First-principles data

r2SCAN+U+rVV10 run on orthorhombic vanadium(II) oxide (VO) [Amm2, #38] finished: density = 5.59 g cm⁻³, energy relative to competing phases = 54 meV atom⁻¹ [experiment: VO (rock-salt, Fm-3m): density = 5.758 g/cm³ (287 K)]
HSE06 run on triclinic Li₄H(NH₂)₃ [P1, #1] finished: computed bandgap = 5.44 eV
r2SCAN run on orthorhombic Ti₃Ge [Cmcm, #63], no spin finished: density = 5.38 g cm⁻³, cohesion energy = 4.92 eV/atom, density of states at the Fermi level = 0.96 per eV per atom
r2SCAN run on KNaSnTe5 [I4/mcm] finished: density = 4.92 g cm⁻³, energy relative to competing phases = 53 meV atom⁻¹, cohesion energy = 2.61 eV/atom
r2SCAN run on orthorhombic LiCoGe₂ [Cmcm, #63] finished: heat of formation = -0.14 eV/atom
r2SCAN+rVV10 run on triclinic Ni₅V₂O₉F₃ [P1, #1] (remark: the magnetic order is undecided) finished: magnetization M = 0.16 Bohr magnetons per atom
r2SCAN+rVV10 run on orthorhombic KPbBi [Pnma, #62] finished: bulk modulus = 22 GPa
r2SCAN+rVV10 run on triclinic Rb₂(OH)₂·H₂O [P1, #1] finished: volume = 12.6 Å^3/atom
r2SCAN run on trigonal MgGe(BO₃)₂ [P312, #149] finished: density = 4.04 g cm⁻³, cohesion energy = 5.88 eV/atom
r2SCAN run on trigonal Cr₂V₃Se₆ [P3̄1m, #162] (remark: the magnetic order is undecided) finished: magnetization M = 0.00 Bohr magnetons per atom
PBE run on hexagonal ScPtSi [P6̄2m, #189] finished: heat of formation = -1.15 eV/atom
HSE06 run on hexagonal YRe₃O₁₂ [P6₃/m, #176] finished: computed direct band gap = 5.67 eV, computed band gap including spin-orbit coupling = 5.57 eV, density = 5.05 g cm⁻³, energy relative to competing phases = 13 meV atom⁻¹